Simulation summary

With rev-vdW-DF2, we obtain for Al(CH3CH(CH2)CH3)(acac) adsorbed on Al/Sc-terminated Al3Sc(111) (acac: acetylacetonate) an internal Al-C bond length of the adsorbate of 1.97 Å, a max. C-C bond length (adsorbate) of 1.54 Å, a longest Al-O bond length in the adsorbate of 1.90 Å and a longest C-O bond length in the adsorbate of 1.49 Å.

With rev-vdW-DF2, we obtain for Al(CH3)3/NiAl(110) (Al/Ni termination, Cp precoverage 3.7 nm⁻²) (1.64 nm² cell) (remark: it may split as it lands) an internal Al-C bond length of the adsorbate of 1.98 Å.

With rev-vdW-DF2, we obtain for Al(acac)(CH3)2 on the Al/Ir-terminated IrAl(110) surface (acac: acetylacetonate) (remark: a bond is so stretched that an adsorbate may be little more than its pieces) an internal Al-C bond length of the adsorbate of 1.96 Å, a max. C-C bond length (adsorbate) of 1.52 Å, a longest Al-O bond length in the adsorbate of 1.85 Å and a longest C-O bond length in the adsorbate of 1.46 Å.